amorphous In-Ga-Zn oxide (In:Ga:Zn = 1:1:2), Zn atom (bonded to 3 O; to 4 O without the defect; 1.84 Å from the defect) at an O vacancy (charge 0; the missing O was bonded to 1 In and 2 Zn; nearest metals In at 1.8 Å, Zn at 1.8 Å, Zn at 2.2 Å, Zn at 2.8 Å and In at 3.4 Å); r2SCAN meta-GGA (remark: such values missed their lab check; a learned potential made the glass); quadrupole coupling C_Q of ⁶⁷Zn 24.3 MHz; field-gradient asymmetry η 0.44
amorphous multicomponent oxide with In, Ga and Zn cations in a mole ratio of 5:1:3, Zn atom (bonded to 4 O; 2.55 Å from the defect) at interstitial H (charge +1; as a hydroxyl; nearest metals Zn at 2.3 Å, Zn at 2.6 Å, In at 2.6 Å, In at 2.6 Å and Ga at 2.8 Å); HSE06 on r2SCAN geometries (remark: such values missed their lab check; a learned potential made the glass); quadrupole coupling C_Q of ⁶⁷Zn -21.5 MHz
amorphous InGaZnO4 (cooled at 270 K/ps), Zn atom (bonded to 3 O; to 4 O without the defect; 1.87 Å from the defect) at an O vacancy (charge 0; the missing O was bonded to 1 Ga and 2 Zn; nearest metals Ga at 1.5 Å, Zn at 1.7 Å, Zn at 1.9 Å, Ga at 2.7 Å and Ga at 2.7 Å); r2SCAN meta-GGA (remark: such values missed their lab check; a learned potential made the glass; includes a lasting rearrangement of the glass); quadrupole coupling C_Q of ⁶⁷Zn 27.5 MHz; field-gradient asymmetry η 0.39
amorphous indium-zinc oxide (1:3 In:Zn), Zn atom (bonded to 4 O; 2.59 Å from the defect) at an O vacancy holding one H (charge -1; as H on metal; the missing O was bonded to 1 In and 3 Zn; nearest metals In at 1.4 Å, Zn at 1.8 Å, Zn at 2.1 Å, Zn at 2.7 Å and Zn at 3.3 Å); HSE06 on r2SCAN geometries (remark: such values missed their lab check; a learned potential made the glass; it may ionize in a larger cell; metals trap two of the electrons, and in HSE06 such forms are almost never as stable as charge +1; the sign means little, as η is near 1); quadrupole coupling C_Q of ⁶⁷Zn -23.8 MHz
amorphous multicomponent oxide with In, Ga and Zn cations in a mole ratio of 1:1:4, Zn atom (bonded to 4 O; to 5 O without the defect; 3.47 Å from the defect) at an O vacancy (charge 0; the missing O was bonded to 4 Zn; nearest metals Zn at 1.5 Å, Zn at 1.8 Å, Zn at 1.9 Å, Zn at 2.8 Å and Zn at 3.3 Å); r2SCAN meta-GGA (remark: such values missed their lab check; a learned potential made the glass); quadrupole coupling C_Q of ⁶⁷Zn 40.2 MHz; field-gradient asymmetry η 0.56
amorphous In-Ga-Zn oxide (In:Ga:Zn = 2:1:2), Zn atom (bonded to 3 O and 1 H; to 4 O without the defect; 1.74 Å from the defect) at an O vacancy holding one H (charge -1; as H on metal; the missing O was bonded to 1 In, 1 Ga and 2 Zn; nearest metals Ga at 1.5 Å, In at 1.9 Å, Zn at 2.2 Å, In at 3.0 Å and In at 3.6 Å); LAK on r2SCAN geometries (remark: such values missed their lab check; a learned potential made the glass; metals trap two of the electrons, and in HSE06 such forms are almost never as stable as charge +1); quadrupole coupling C_Q of ⁶⁷Zn 35.2 MHz
amorphous In-Ga-Zn oxide (In:Ga:Zn = 2:1:1), Zn atom (bonded to 4 O; 2.83 Å from the defect) at an O vacancy (charge 0; the missing O was bonded to 1 In, 1 Ga and 2 Zn; nearest metals In at 1.5 Å, Ga at 1.8 Å, Zn at 1.8 Å, Zn at 2.8 Å and Ga at 3.7 Å); r2SCAN meta-GGA (remark: such values missed their lab check; a learned potential made the glass); quadrupole coupling C_Q of ⁶⁷Zn -22.1 MHz; field-gradient asymmetry η 0.79
amorphous In-Zn oxide (In:Zn = 1:2), Zn atom (bonded to 4 O at 1.92 to 2.05 Å), defect-free, quenched sample 2; LAK on r2SCAN geometries (remark: such values missed their lab check; a learned potential made the glass); quadrupole coupling C_Q of ⁶⁷Zn 29.4 MHz
amorphous indium-zinc oxide (1:5 In:Zn), Zn atom (bonded to 4 O; 2.54 Å from the defect) at interstitial H (charge +1; as a hydroxyl; nearest metals Zn at 2.3 Å, Zn at 2.4 Å, Zn at 2.4 Å, Zn at 2.5 Å and Zn at 2.9 Å); HSE06 on r2SCAN geometries (remark: such values missed their lab check; a learned potential made the glass; includes a lasting rearrangement of the glass); quadrupole coupling C_Q of ⁶⁷Zn 18.6 MHz
amorphous gallium-zinc oxide (1:5 Ga:Zn), Zn atom (bonded to 4 O at 1.91 to 2.05 Å) (the higher in coupling of 2 such), melt-quench model no. 2, without defects; LAK on r2SCAN geometries (remark: such values missed their lab check; a learned potential made the glass); quadrupole coupling C_Q of ⁶⁷Zn 17.5 MHz
amorphous gallium-zinc oxide (1:2 Ga:Zn), Zn atom (bonded to 4 O at 1.88 to 2.04 Å), melt-quench model no. 1, without defects; r2SCAN with semicore states (remark: such values missed their lab check; a learned potential made the glass); quadrupole coupling C_Q of ⁶⁷Zn -23.6 MHz
amorphous In-Ga-Zn oxide (In:Ga:Zn = 3:1:2), Zn atom (bonded to 4 O; 2.82 Å from the defect) at interstitial H (charge -1; as H on metal; nearest metals In at 1.8 Å, Zn at 1.8 Å, In at 2.8 Å, Zn at 2.8 Å and Zn at 3.0 Å); HSE06 on r2SCAN geometries (remark: such values missed their lab check; a learned potential made the glass; usually not the lowest form at this charge; includes a lasting rearrangement of the glass); quadrupole coupling C_Q of ⁶⁷Zn -17.3 MHz